Computed values

Task: estimate the HSEsol result for cubic AuCu4Sb in #216.
Answer: bulk modulus B 130 GPa